DFT results

[DFT-r2SCAN] BaPt2CuGa4 intermetallic (space group R-3m, no. 166): unscreened Drude plasma energy = 5.41 eV, smallest principal Drude plasma energy ħω_p = 2.91 eV, lowest plasmon energy = 12.51 eV, −Re(ε)/Im(ε) at a wavelength of 633 nm = 0.48, solar absorptivity of the opaque material = 38 %, VLT (10 nm film) = 37 %
[DFT-r2SCAN] iron cobalt aluminum silicide FeCoAlSi (space group F-43m, no. 216): unscreened Drude plasma energy = 3.35 eV, lowest plasmon energy = 23.13 eV, solar absorptivity of the opaque material = 51 %, VLT (10 nm film) = 26 %, average imaginary part of the interband relative permittivity (800–2500 nm) = 23
[DFT-r2SCAN] niobium ruthenium silicide NbRu5Si4 (space group P4/mmm, no. 123): unscreened Drude plasma energy = 5.62 eV, smallest principal Drude plasma energy ħω_p = 4.11 eV, solar absorptivity of the opaque material = 46 %, VLT (10 nm film) = 27 %, average imaginary part of the interband relative permittivity (800–2500 nm) = 14
[DFT-r2SCAN] Mg3Zn8In (space group P3m1): unscreened Drude plasma energy = 6.06 eV, smallest principal Drude plasma energy ħω_p = 5.98 eV, lowest plasmon energy = 12.00 eV, −Re(ε)/Im(ε) at a wavelength of 633 nm = 1.0, solar absorptivity of the opaque material = 18 %, VLT (10 nm film) = 10 %